F_O defect in melt-quenched amorphous InGaZnO4 (quench rate: 270 K/ps), on O site, pre-defect bond distances to Ga/In/In = 1.82/2.13/2.18 Å | DD-PBE0 (remark: a learned potential made the glass; not checked against measurements; one site in one model) | transition level ε(1+/1-) measured down from the CBM: -0.13 eV
nitrogen incorporated in place of oxygen in an amorphous Ga-Zn-O network (Ga-to-Zn ratio of 1 to 1), at an O site with original bond lengths of 1.83 and 1.84 Å (Ga–O) and 1.98 Å (Zn–O) | HISS (remark: a learned potential made the glass; not checked against measurements, and a related check on crystals missed; one site in one model) | transition level ε(1+/1-) measured down from the CBM: 2.51 eV | transition level ε(1+/1-) measured from the VBM: 1.47 eV
oxygen interstitial defect in amorphous In-Ga-Zn oxide of metal composition In:Ga:Zn = 4:1:1, peroxide-type site, coordination in charge state 0: O_a (Zn 2.04 Å, In 2.20 Å, In 2.46 Å), O_b (In 2.10 Å, In 2.35 Å) | HSE (remark: a learned potential made the glass; not checked against measurements, and a related check on crystals missed; a single hole may be bound too weakly; one site in one model) | transition level ε(0/1-) measured down from the CBM: 0.29 eV | transition level ε(1-/2-) measured down from the CBM: 1.20 eV | transition level ε(0/1-) measured from the VBM: 1.83 eV | transition level ε(1-/2-) measured from the VBM: 0.91 eV